Mg2N3P (space group Cmc2_1), -0.75% uniaxial strain along [001]
functional: HSE06
photon energy at which the absorption coefficient reaches 10 μm⁻¹: 6.452 eV
reflectivity at 589 nm: 10.21 %
n at 589 nm: 1.939
k (589 nm): 0.000
n at 193 nm: 2.498
k (193 nm): 0.141

Se2Te (space group P4_12_12)
functional: HSE12
photon energy at which the absorption coefficient reaches 10 μm⁻¹: 1.881 eV
reflectivity at 589 nm: 47.79 %
n at 589 nm: 5.099
k (589 nm): 1.367
n at 193 nm: 0.845
k (193 nm): 1.647

CsCl-type SrTe (space group Pm-3m), at 2 GPa
functional: M06-SX
photon energy at which the absorption coefficient reaches 10 μm⁻¹: 2.564 eV
reflectivity at 589 nm: 23.52 %
n at 589 nm: 2.883
k (589 nm): 0.021
n at 193 nm: 1.927
k (193 nm): 2.376
measured: SrTe (Fm-3m) at ambient pressure: refractive index = 2.408 (at 589 nm)

Na2Se5 (space group C2/m)
functional: GW (G0W0@HSE06)
photon energy at which the absorption coefficient reaches 10 μm⁻¹: 2.220 eV
reflectivity at 589 nm: 34.72 %
n at 589 nm: 3.844
k (589 nm): 0.295
n at 193 nm: 1.488
k (193 nm): 1.524